VCrFe (P4/nmm) by r2SCAN -> heat of formation -0.1 eV/atom
ZrTeSe (#156) by r2SCAN+rVV10 -> zirconium 4d occupation number per atom 2.8, tellurium 5s occupation number per atom 1.8, mean energy of the filled tellurium 5s states measured from the Fermi level -11.08 eV, tellurium 5p occupation number per atom 4.4, mean energy of the filled tellurium 5p states measured from the Fermi level -2.58 eV, selenium 4p occupation number per atom 4.5
RbAgTeCl6 (#149) by r2SCAN+rVV10 -> volume per atom 32 Å3/atom
Mg4GaSn4 (#139) by r2SCAN -> spectral width of the hyperbolic regime 0.00 eV, average interband ε₂ between 800 and 2500 nm 81